Calculated properties

[a constant relaxation time in r2SCAN with spin-orbit coupling] hexagonal tin disulfide [P63/mmc, #194], temperature: 600, doping: 20: constant-relaxation-time thermoelectric power for 10²⁰ electrons/cm³ at 600 K = -222 μV K⁻¹, S (p-type, 10²⁰ cm⁻³, 600 K, constant τ) = 423 μV K⁻¹